{"compound": "interstitial F at the asymmetric 52.2° grain boundary (3 -4 0)/(2 -11 10) (Σ75) in bcc Mo", "system": "site ranked 1 of 129 from the most stable by a learned potential, 0.67 solute atoms per nm²", "method": "DFT (r2SCAN)", "d_min(F-Mo) [Å]": 2.16, "Bader charge on the fluorine solute [e]": -0.82, "V_Vor of solute F [Å^3]": 14.0}